Simulation summary

When a (11-20) film of LaAgPb (about 7 Å thick) is calculated with DFT-PBEsol, the calculated electronic band gap is 0.00 eV.
We ran DFT-PBEsol on the (010) C4 Hf1 W2 Zr1 surface in C2/m, no. 12 (6.3 Å thin film) and found that its calculated electronic band gap is 0.00 eV.
We ran hybrid DFT (HSE06) on Al1 P3 Sc2 in C222, no. 21 and found that its calculated electronic band gap is 2.28 eV.
When the (100) surface of Ba2InO3Br in P4/nmm (8.5 Å film) is calculated with DFT (r2SCAN), the calculated electronic band gap is 1.94 eV.
When the (0001) surface of Mg2Ga in P63/mmc (14.4 Å film) is calculated with DFT-PBEsol, the calculated electronic band gap is 0.00 eV.
We ran HSE12s+SOC on C8 Nb2 Sc2 Ti3 Zr1 in C2/m, no. 12 and found that its calculated electronic band gap is 0.00 eV.
When an ultrathin sheet of Se2 V1 in R3m, no. 160 (thickness 1 layer) is calculated with HISS, the calculated electronic band gap is 1.03 eV.
We ran BLYP on the (11-20) Au1 Bi1 Pd1 Sn1 surface in P3m1, no. 156 (6.4 Å thin film) and found that its calculated electronic band gap is 0.00 eV.